Computed values

surface-hydroxylated m-ZrO2(-111) (4.5 OH_br/nm²), surface Zr atom (bonded to 7 O; 1.5 Å below the adsorbate-free surface's top heavy atom) beside reacted benzotriazole (split into C6H4N3 (on Zr) and H (on O)), coverage 0.75 per nm² by PBEsol ΔSCF on r2SCAN+rVV10 geometries (remark: its lab check passed, but had no case like this; other products may be lower; less sure for a transition metal in a compound) -> core-level Zr 3d5/2 binding-energy shift (relative to the substrate's own line) -0.22 eV